Simulation summary

RuPt<sub>2</sub>Sn<sub>4</sub> (space group R-3m) by DFT-r2SCAN => plasma frequency 5.18 eV, rms Fermi velocity ⟨v_F²⟩^(1/2) 7.03 ×10⁵ m/s, ρ<sub>0</sub> × λ 13.9 ×10⁻¹⁶ Ω m², ω<sub>p</sub>,min 3.59 eV, plasma frequency along the direction where it is highest 5.81 eV, ρλ along the most favorable axis 11.0 ×10⁻¹⁶ Ω m²
ordered YNiGe<sub>0.5</sub>Si<sub>0.5</sub> (space group P-6m2) by DFT-r2SCAN => NN Ni–Ge separation 2.31 angstrom, NN Ni–Si separation 2.31 angstrom, NN Y–Ni separation 3.04 angstrom
Sr<sub>2</sub>MgAu<sub>4</sub>Al<sub>3</sub> (space group P-4m2) by DFT-r2SCAN => plasma frequency 4.68 eV, rms Fermi velocity ⟨v_F²⟩^(1/2) 5.87 ×10⁵ m/s, ρ<sub>0</sub> × λ 14.2 ×10⁻¹⁶ Ω m², ω<sub>p</sub>,min 3.83 eV, plasma frequency along the direction where it is highest 5.05 eV, ρλ along the most favorable axis 11.9 ×10⁻¹⁶ Ω m²
TlBr<sub>2</sub>Cl (space group Pnna) by r2SCAN+rVV10 => average Bader volume of Tl 19.0 Å^3, average Bader volume of Br 34.8 Å^3, average Bader volume of Cl 30.6 Å^3
Sr2RhRuO8 (space group P1) by DFT-r2SCAN => m*<sub>DOS</sub> (electrons) 5.3 mₑ, effective density of states in the conduction band at 300 K 3.1e+20 per cm³, energy separation to the next conduction band of the same spin 0.16 eV, effective mass (holes) 24 mₑ, hole DOS effective mass 24 mₑ, hole effective density of states (Nv) at 300 K 2.9e+21 per cm³
LaAg<sub>3</sub>Al<sub>2</sub> (space group Cmmm) by DFT-r2SCAN => modulus of elasticity in shear 44.7 GPa, Young's modulus 115 GPa, Poisson ratio (ν) 0.29, density 7.09 g/cc, inverse volume compressibility 90.2 GPa, universal anisotropy index (5G_V/G<sub>R</sub> + K<sub>V</sub>/K<sub>R</sub> − 6) 0.11
Pt5Ag2Zn (space group I4/mmm) by DFT-r2SCAN => compression modulus 196 GPa
BaRhZnGa<sub>2</sub> (space group P4/mmm) by DFT-r2SCAN => mean imaginary part of the interband dielectric function from 800 to 2500 nm 8.2
VNi5Pt6 (space group Cmmm) by DFT-r2SCAN => net magnetization 0.4 μB per atom
Sc<sub>5</sub>Co<sub>2</sub>Sb (space group I4/mcm) by DFT-r2SCAN => net magnetization 0.0 μB per atom
ZrNi2Ir (space group P4/mmm) by DFT-r2SCAN => ε<sub>1</sub> at 633 nm 21, Im(ε) at 633 nm 36
Ca<sub>2</sub>LaCu (space group P4mm) by DFT-r2SCAN => La 5d orbital occupancy per atom 2.6, band center ε_5d − E<sub>F</sub> of occupied La states -1.34 eV, La 4f orbital occupancy per atom 0.1, band center ε_4f − E<sub>F</sub> of occupied La states -1.25 eV, Cu 3d orbital occupancy per atom 9.7, band center ε_3d − E<sub>F</sub> of occupied Cu states -2.99 eV
Y<sub>8</sub>PtAs<sub>3</sub>Se<sub>4</sub> (space group R-3m) by DFT-r2SCAN => NN Y–Pt separation 2.82 angstrom, NN Y–As separation 2.85 angstrom, NN Y–Se separation 2.94 angstrom
MgHf2ZrN4 (space group Imma) by DFT-r2SCAN => CIELAB lightness L* 77, a* (CIELAB colour) 0.00, b* coordinate in CIELAB colour space 73, colour coordinate C* (CIELAB) 73
Sr<sub>2</sub>Ni<sub>2</sub>Ag (space group Immm) by DFT-r2SCAN => heat of formation 0.0 eV per atom
Co<sub>5</sub>SiB<sub>2</sub> (space group I4/mcm) by DFT-r2SCAN => interband contribution to ε<sub>2</sub> at 0.5 eV 50, interband contribution to ε<sub>2</sub> at 0.75 eV 46, interband contribution to ε<sub>2</sub> at 1 eV 41, interband contribution to ε<sub>2</sub> at 1.25 eV 26, interband contribution to ε<sub>2</sub> at 1.5 eV 23, interband contribution to ε<sub>2</sub> at 2 eV 21
In3AsSe3 (space group Cm) by r2SCAN+rVV10 => conduction-band effective mass along b 0.085 mₑ, m<sub>e</sub>* (⊥ ab) 0.11 mₑ, electron effective mass along a 0.15 mₑ
RaMn<sub>2</sub>Cm<sub>2</sub>O<sub>7</sub> (space group I4/mmm) by r2SCAN+U => D(E<sub>F</sub>) with spin-orbit interaction 0.08 per eV per atom
Na<sub>2</sub>ReH<sub>9</sub> (space group Pnma) by DFT-r2SCAN => average Bader volume of Na 9.5 Å^3, average Bader volume of Re 13.3 Å^3, average Bader volume of H 8.6 Å^3
Ba<sub>3</sub>Pu<sub>2</sub>MoO<sub>9</sub> (space group Pc) by r2SCAN+U => heat of formation -3.1 eV per atom
Tb<sub>3</sub>Zn<sub>11</sub> (space group Immm) by DFT-r2SCAN => absorption cross section per particle volume (C<sub>abs</sub>/V) for a small sphere immersed in water, 400 to 700 nm 15 μm²/μm³, absorption cross section per particle volume (C<sub>abs</sub>/V) for a small sphere immersed in water, 700 to 1350 nm 4.6 μm²/μm³
SrMg<sub>4</sub>Ga<sub>2</sub> (space group Cmmm) by DFT-r2SCAN (remark: metallic, and in good metals electrons carry most of the heat) => K/G 1.45, longitudinal wave velocity 5.02 km/s, transverse speed of sound 3.01 km/s, mean sound velocity v<sub>m</sub> 3.33 km/s, θ<sub>D</sub> 345 K, minimum lattice thermal conductivity κ<sub>min</sub> 0.74 W/m-K
ThAg2 (space group P6/mmm) by DFT-r2SCAN => modulus of elasticity in shear 37.7 GPa, Young's modulus 99.3 GPa, Poisson ratio (ν) 0.32, density 10.8 g/cc, inverse volume compressibility 88.0 GPa, universal anisotropy index (5G_V/G<sub>R</sub> + K<sub>V</sub>/K<sub>R</sub> − 6) 0.17
Pt<sub>3</sub>Cu<sub>3</sub>In<sub>2</sub> (space group Pmmm) by DFT-r2SCAN => unscreened intraband plasma energy 5.31 eV, minimum unscreened ħω_p over polarizations 4.31 eV, localized surface plasmon resonance quality factor −ε<sub>1</sub>/ε<sub>2</sub> at 633 nm 0.48, fraction of incident sunlight absorbed by an opaque specimen 34 %, visible light transmission (VLT) through a 10 nm film 28 %, hyperbolic spectral bandwidth Δ(ħω) 0.00 eV